Computed values

We ran r2SCAN+rVV10 on the band of the rock of CH2 bonded to two C (the 4th highest in wavenumber of 5 such; one mode per cell) at the reacting site after the step O-H* + Ir(EtCp)(cod) → O-Ir(cod)* + EtCpH (cod = 1,5-cyclooctadiene) on α-cristobalite SiO2(101) with 4.9 single silanols per nm² (1.6 nm² cell) (remark: the product may have lower forms) and found that its portion of the band attributable to the stated motion is 62 %.